Calculated properties

r²SCAN run on Y2Co2Al [Immm, No. 71], spin-restricted finished: shear modulus μ = 30.7 GPa, tensile modulus = 83.5 GPa
r²SCAN run on Hf2TiN3 [I4/mmm] finished: shear modulus μ = 170 GPa, tensile modulus = 422 GPa
r²SCAN run on CaCu3Ni4O12 [Im-3, No. 204] finished: shear modulus μ = 103 GPa, tensile modulus = 267 GPa
r²SCAN run on caesium hexafluorocobaltate(IV) [Fm-3m, No. 225] finished: shear modulus μ = 8 GPa, tensile modulus = 20 GPa
r2SCAN+rVV10 run on Cs3Sb2Br9 [P-3m1] finished: shear modulus μ = 9 GPa, tensile modulus = 22 GPa
r²SCAN run on KReO4 [I41/a] finished: shear modulus μ = 14 GPa, tensile modulus = 35 GPa
r²SCAN run on BaAl2Te4 [P4/nbm] finished: shear modulus μ = 14 GPa, tensile modulus = 36 GPa
r2SCAN+U+rVV10 run on NiV2O6 [P-1] finished: shear modulus μ = 64 GPa, tensile modulus = 162 GPa
r²SCAN run on YWC2 [Pnma] finished: shear modulus μ = 122 GPa, tensile modulus = 307 GPa
r²SCAN run on ScTi3N4 [R-3m, No. 166] finished: shear modulus μ = 196 GPa, tensile modulus = 475 GPa
r2SCAN+U run on iron(III) tellurate [Pbcn, No. 60] finished: shear modulus μ = 95.9 GPa, tensile modulus = 248 GPa
r²SCAN run on V2B [I4/mcm, No. 140] finished: shear modulus μ = 208 GPa, tensile modulus = 490 GPa
r²SCAN run on BaMg2(PO4)2 [P-3, No. 147] finished: shear modulus μ = 25 GPa, tensile modulus = 68 GPa
r2SCAN+U+rVV10 run on MnNbOF5·4H2O [P21, No. 4] finished: shear modulus μ = 16 GPa, tensile modulus = 37 GPa
r²SCAN run on MgCoNi [Amm2, No. 38] finished: shear modulus μ = 61 GPa, tensile modulus = 158 GPa
r2SCAN+rVV10 run on anhydrous sodium alum [C2/m, No. 12] finished: shear modulus μ = 43 GPa, tensile modulus = 104 GPa
r²SCAN run on ZnAlAsSe [R3m, No. 160] finished: shear modulus μ = 38 GPa, tensile modulus = 95.5 GPa
r²SCAN run on Rb7O3F [Cmcm, No. 63] finished: shear modulus μ = 9 GPa, tensile modulus = 24 GPa
r2SCAN+U run on CaMo2O4 [Fd-3m, No. 227] finished: shear modulus μ = 25 GPa, tensile modulus = 72 GPa
r²SCAN run on CuNbO3 [C2/m, No. 12] finished: shear modulus μ = 25 GPa, tensile modulus = 65 GPa
r2SCAN+rVV10 run on RbAgHfTe3 [P21/m, No. 11] finished: shear modulus μ = 14 GPa, tensile modulus = 36 GPa
r²SCAN run on Sc5Te3 [P63/mcm, No. 193] finished: shear modulus μ = 30 GPa, tensile modulus = 80 GPa
r²SCAN run on Rb2Ba(CO3)2 [R-3m, No. 166] finished: shear modulus μ = 15 GPa, tensile modulus = 41 GPa
r²SCAN run on YAu3Ga2 [C2/m, No. 12] finished: shear modulus μ = 32 GPa, tensile modulus = 88 GPa